{"formula": "K4LiPa3Te8", "sg": "R-3m", "xc": "r2SCAN+rVV10", "enthalpy of formation [eV/atom]": -1.20}
{"formula": "MgAu3Zn2", "sg": "P4/mmm", "xc": "r²SCAN", "enthalpy of formation [eV/atom]": -0.36}
{"formula": "Zr2Fe3Ni4", "sg": "C2/m", "xc": "r²SCAN", "enthalpy of formation [eV/atom]": -0.25}
{"formula": "Cu2RhTe4", "sg": "Imma", "xc": "r²SCAN", "enthalpy of formation [eV/atom]": -0.19}
{"formula": "Sr5Ir2Zn5", "sg": "C2/m", "xc": "r²SCAN", "enthalpy of formation [eV/atom]": -0.27}
{"formula": "Cs2Sn(IO3)6", "sg": "R-3", "xc": "r²SCAN", "enthalpy of formation [eV/atom]": -0.73}
{"formula": "LaRu2Ga3", "sg": "P6/mmm", "xc": "r²SCAN", "enthalpy of formation [eV/atom]": -0.46}
{"formula": "UO2Br2·3H2O", "sg": "P21/c", "xc": "r2SCAN+rVV10", "enthalpy of formation [eV/atom]": -1.55, "measured": "UO2Br2(H2O)3 (phase not stated): formation enthalpy = -2058 kJ/mol (298.15 K, solution calorimetry)"}
{"formula": "ZrSeCl", "sg": "Pmmn", "xc": "r2SCAN+rVV10", "enthalpy of formation [eV/atom]": -1.82}
{"formula": "Ta3W2Ir", "sg": "P4/mmm", "xc": "r²SCAN", "enthalpy of formation [eV/atom]": -0.28}
{"formula": "La5Si3", "sg": "P63/mcm", "xc": "r²SCAN", "enthalpy of formation [eV/atom]": -0.65}
{"formula": "Ti2NiAu", "sg": "P4mm", "xc": "r²SCAN", "enthalpy of formation [eV/atom]": -0.37}
{"formula": "Ta3CrAl2C", "sg": "Fd-3m", "xc": "r²SCAN", "enthalpy of formation [eV/atom]": -0.51}
{"formula": "Nb2V4Mo3", "sg": "C2/m", "xc": "r²SCAN", "enthalpy of formation [eV/atom]": -0.05}
{"formula": "Ba2Al3", "sg": "C2/c", "xc": "r²SCAN", "enthalpy of formation [eV/atom]": -0.24}
{"formula": "NaInThBr6", "sg": "P-31c", "xc": "r2SCAN+rVV10", "enthalpy of formation [eV/atom]": -1.62}